DFT results

P63/mmc Ti3AlC2(0001) on I4/mmm Sr2TiO4(001) by r²SCAN+rVV10 → shortest nearest-neighbor distance across the interface 2.04 Å, interface dipole potential 3.79 eV
I41/amd YSi2(001) on I-42d CuAlSe2(110) by r²SCAN+rVV10 → shortest nearest-neighbor distance across the interface 2.26 Å, interface dipole potential -0.543 eV
Gd2BiO2(101) [I4/mmm]/BaSi2O5(100) [Pnma] stack by r²SCAN+rVV10 → shortest nearest-neighbor distance across the interface 2.44 Å, interface dipole potential 1.50 eV
MoO2(101) [P42/mnm]/Bi2MgO6(101) [P42/mnm] stack by r²SCAN+rVV10 → shortest nearest-neighbor distance across the interface 1.69 Å, interface dipole potential -2.25 eV
P42/mnm TaO2(100) on P3121 AlAsO4(01-12), fit 2 by r²SCAN+rVV10 → shortest nearest-neighbor distance across the interface 1.80 Å, interface dipole potential -2.01 eV
P4mm BaTiO3(110) on Fddd BaAu2P4(001) by r²SCAN+rVV10 → shortest nearest-neighbor distance across the interface 1.59 Å
YB6(110) [Pm-3m]/BaTiO3(010) [Amm2] stack by r²SCAN+rVV10 → shortest nearest-neighbor distance across the interface 1.41 Å, interface dipole potential 1.74 eV
NbN(10-10) [P-6m2]/ZnCr2O4(110) [Fd-3m] stack, fit 3 by r²SCAN+rVV10 → shortest nearest-neighbor distance across the interface 1.87 Å, interface dipole potential 0.827 eV